PBEsol on HSE06 geometries gives interstitial H (charge +1; at the interface; nearest its centre are H at 0.0 Å, N at 1.0 Å and O at 2.3 Å) in a stack of SiO$_{2}$/4H-SiC(11$\bar{2}$0) structure after nitridation (remark: atoms' shifts narrowly missed their lab check; one small model of the interface) an initial-state Si 2p XPS shift produced by the defect at a single atomic site 3.0 Å from its center of 0.60 eV, an initial-state N 1s XPS shift produced by the defect at a single atomic site 3.1 Å from its center of 0.63 eV, a defect-induced initial-state C 1s binding-energy shift averaged over 3 atoms 3.2 Å from the defect center of 0.58 eV, a defect-induced initial-state Si 2p binding-energy shift averaged over 2 atoms 3.3 Å from the defect center of 0.52 eV and an initial-state O 1s XPS shift produced by the defect at a single atomic site 3.5 Å from its center of 0.41 eV. PBEsol on HSE06 geometries predicts that interstitial H (charge -1; 7.7 Å into the Si0.75Ge0.25 from the interface; nearest its centre are H at 0.0 Å, Si at 1.7 Å and Si at 2.4 Å) in a stack of strained Si pseudomorphic on Si$_{0.75}$Ge$_{0.25}$(001) (remark: atoms' shifts narrowly missed their lab check; one small model of the interface) has an initial-state Si 2p XPS shift produced by the defect at a single atomic site 1.7 Å from its center of -0.43 eV, a defect-induced initial-state Si 2p binding-energy shift averaged over 2 atoms 2.4 Å from the defect center of -0.27 eV, an initial-state Si 2p XPS shift produced by the defect at a single atomic site 2.5 Å from its center of -0.27 eV, a defect-induced initial-state Si 2p binding-energy shift averaged over 3 atoms 2.7 Å from the defect center of -0.37 eV, a defect-induced initial-state Si 2p binding-energy shift averaged over 2 atoms 2.9 Å from the defect center of -0.23 eV and an initial-state Ge 2p XPS shift produced by the defect at a single atomic site 2.9 Å from its center of -0.21 eV. PBEsol on HSE06 geometries predicts that an N dangling bond (backed by two Si) (charge -1; 4.4 Å into the amorphous Si3N4 from the interface; nearest its centre are N at 0.0 Å, Si at 1.6 Å and Si at 1.6 Å) in a stack of SiO$_{2}$/Si$_{3}$N$_{4}$ (remark: atoms' shifts narrowly missed their lab check; one small model of the interface) has an initial-state Si 2p XPS shift produced by the defect at a single atomic site 3.4 Å from its center of -0.61 eV. PBEsol on HSE06 geometries predicts that an O vacancy (charge 0; 2.6 Å into the amorphous SiO2 from the SiO2/HfO2 interface nearest the channel's lower face; nearest its centre are Si at 1.4 Å, Hf at 2.0 Å and O at 2.6 Å) in a stack of film of HfO$_{2}$ on SiO$_{2}$-covered Si(001) (remark: atoms' shifts narrowly missed their lab check; one small model of the interface) has an initial-state Si 2p XPS shift produced by the defect at a single atomic site 3.8 Å from its center of 0.00 eV and an initial-state O 1s XPS shift produced by the defect at a single atomic site 4.1 Å from its center of 0.22 eV. PBEsol on HSE06 geometries gives a Ge vacancy (charge -2; 6.3 Å into the Si0.75Ge0.25 from the interface; nearest its centre are Si at 1.3 Å, Si at 2.1 Å and Ge at 2.1 Å) in a stack of Si$_{0.75}$Ge$_{0.25}$(001)/SiO$_{2}$ heterostructure with the Si$_{0.75}$Ge$_{0.25}$ epitaxially strained to Si (remark: atoms' shifts narrowly missed their lab check; one small model of the interface; the alloy is an ordered stand-in) an average initial-state Si 2p BE shift due to the defect for the 3 atoms in the lower-valued of 2 groups 3.9 Å from its center of -0.68 eV, a defect-induced ΔE$_{B}$(Si 2p) (initial state, one atom 3.9 Å from the defect center, higher of 2 distinct values there) of -0.63 eV and an initial-state Si 2p XPS shift produced by the defect at a single atomic site 4.3 Å from its center of -0.52 eV. PBEsol on HSE06 geometries predicts that an O vacancy with added H and OH (charge 0; 0.2 Å into the amorphous SiO2 from the Si0.75Ge0.25/SiO2 interface at the channel's upper face; nearest its centre are O at 1.0 Å, H at 1.2 Å and Si at 1.5 Å) in a stack of HfO$_{2}$/SiO$_{2}$/strained-Si$_{0.75}$Ge$_{0.25}$(001) stack (Si in-plane lattice parameter) (remark: atoms' shifts narrowly missed their lab check; one small model of the interface; the alloy is an ordered stand-in) has an initial-state Si 2p XPS shift produced by the defect at a single atomic site 5.5 Å from its center of 0.00 eV and an initial-state Si 2p XPS shift produced by the defect at a single atomic site 5.6 Å from its center of 0.02 eV. PBEsol on HSE06 geometries gives a Si vacancy (charge 0; 2.1 Å into the Si from the interface; nearest its centre are Si at 0.8 Å, Si at 2.1 Å and O at 2.2 Å) in a stack of SiO$_{2}$/Si(001) at 1.5% biaxial tensile strain (remark: atoms' shifts narrowly missed their lab check; one small model of the interface; atoms move off their sites) an initial-state Si 2p XPS shift produced by the defect at a single atomic site 3.4 Å from its center of 0.13 eV, an initial-state Si 2p XPS shift produced by the defect at a single atomic site 3.6 Å from its center of -0.05 eV, a defect-induced initial-state Si 2p binding-energy shift for one atom 3.7 Å from the defect center (lower-valued of 2 site types at that distance) of 0.02 eV, a defect-induced ΔE$_{B}$(Si 2p) (initial state, one atom 3.7 Å from the defect center, higher of 2 distinct values there) of 0.33 eV, a defect-induced initial-state Si 2p binding-energy shift for one atom 3.8 Å from the defect center (lower-valued of 2 site types at that distance) of -0.06 eV and a defect-induced ΔE$_{B}$(Si 2p) (initial state, one atom 3.8 Å from the defect center, higher of 2 distinct values there) of 0.56 eV. PBEsol on HSE06 geometries predicts that an N vacancy (charge +1; 5.3 Å into the amorphous Si3N4 from the interface at the N face (000-1) of Al0.25Ga0.75N; nearest its centre are Si at 1.4 Å, Si at 1.8 Å and N at 2.2 Å) in a stack of Si$_{3}$N$_{4}$/Al$_{0.25}$Ga$_{0.75}$N (polar faces) (remark: atoms' shifts narrowly missed their lab check; one small model of the interface; includes a wider rearrangement of the stack) has an average initial-state Si 2p BE shift due to the defect for the 2 atoms in the lower-valued of 2 groups 3.3 Å from its center of -0.43 eV, a defect-induced ΔE$_{B}$(Si 2p) (initial state, one atom 3.3 Å from the defect center, higher of 2 distinct values there) of 0.15 eV and an initial-state Si 2p XPS shift produced by the defect at a single atomic site 3.4 Å from its center of -0.24 eV. PBEsol on HSE06 geometries gives an O vacancy (charge 0; 3.1 Å into the amorphous SiO2 from the interface; nearest its centre are Si at 1.3 Å, Si at 1.4 Å and O at 2.3 Å) in a stack of bilayer of a-Al$_{2}$O$_{3}$ on top of a-SiO$_{2}$ (remark: atoms' shifts narrowly missed their lab check; one small model of the interface) a defect-induced initial-state Si 2p binding-energy shift averaged over 2 atoms 3.9 Å from the defect center of 0.08 eV and an initial-state Si 2p XPS shift produced by the defect at a single atomic site 4.2 Å from its center of 0.01 eV.